Computed values

formula & functional & remark & result \\
\hline
film of Pd(001) on LiTaO$_{3}$(10$\bar{1}$0) & r2SCAN+rVV10 with HSE06 band edges & - & n-type Schottky barrier 2.04 eV \\
film of Er$_{5}$Si$_{3}$ on Si(100) & r2SCAN with HSE06 band edges & this method failed its lab check; 4f levels left out & n-type Schottky barrier 0.24 eV; p-type Schottky barrier 0.88 eV \\